Task: estimate the PET-OMAD-S (machine-learned potential) result for In4GaSb5 in Imm2.
Answer: bulk modulus 41 GPa

Task: estimate the PBEsol result for the (010) surface plane of TiRuO4 in Cmmm (9.9 Å thick).
Answer: net moment 0.20 μB/atom

Q: What does PBE give for substitutional nitrogen on the carbon site (N(C)) (next to 3 Si and 1 V) in Ta2VSi3C6 in P3m1 (x_N = 4.17%)?
A: The lattice constant a is 3.188 Å, the lattice constant c is 16.24 Å, the mean distance from the doped site to its 4 nearest neighbours is 1.965 Å and the change in volume per atom is -0.267 %.

Task: estimate the PBE+D3(BJ) result for a freestanding sheet of Mg4H2O5 in P-3m1 (number of layers: 1).
Answer: cleavage energy 0.75 J/m2

Q: What does PBEsol give for the (11-20) surface plane of PbSnSSe in P3m1 (8.2 Å thick)?
A: The surface energy is 0.30 J/m2.

Q: What does r2SCAN give for the (110) surface plane of SnPtSe4 in Imma (10.9 Å thick) (remark: doubtful: it includes the strain energy of another functional's geometry)?
A: The surface energy is 0.48 J/m2.

Task: estimate the r2SCAN result for a neutral silicon monovacancy (VSi) in B20 RhSi (supercell of 32 atoms, under silicon-rich conditions).
Answer: defect formation energy 1.91 eV

Q: What does MACE-MPA-0+D3(BJ) (machine-learned potential) give for a neutral Li interstitial in Ga4Te3Se in P3m1 (under +2.25% of biaxial strain in the (0001) plane, 32-atom cell, from the pure elements)?
A: The defect formation energy is -0.95 eV.

Q: What does PBE give for the (010) surface plane of Ni2GeSi in Pmc2_1 (11.5 Å thick)?
A: The density of states within about 0.2 eV of the Fermi level is 0.503 states/eV per atom.

Q: What does PET-MAD-S 1.6 (machine-learned potential) give for In4GaP3Sb2 in R3m?
A: The lowest optical phonon at the zone centre (negative if imaginary) is 30.04 cm⁻¹.

Task: estimate the LDA result for a freestanding sheet of BiSbTe3 in P2/m (number of layers: 1).
Answer: ionization energy 5.38 eV

Task: estimate the PW91 result for the (100) surface plane of Tl2CdGeTe4 in I-42m (4.2 Å thick).
Answer: ionization energy 4.94 eV

Task: estimate the rVV10 result for a neutral sulfur monovacancy (VS) (next to 3 Cr) in CrNbS4 in P-6m2 (24-atom host supercell, chemical potentials taken from the elemental phases) (remark: doubtful: the reference from which the result counts may be unsound).
Answer: defect formation energy 1.91 eV

Task: estimate the LDA result for substitutional phosphorus on the tellurium site (PTe) (site 4 of 4) in WMoTe4 in P2_1/m (x_P = 12.5%).
Answer: density of states within about 0.4 eV of the Fermi level 0.393 states/eV per atom

Q: What does MACE-MPA-0 (machine-learned potential) give for the (010) surface plane of MgZnO2 in Cm (6.5 Å thick)?
A: The surface energy is 1.13 J/m2.

Q: What does PBE0@PBE give for the (11-20) surface plane of Al3PAs2 in P3m1 (4.0 Å thick)?
A: The ionization energy is 6.57 eV.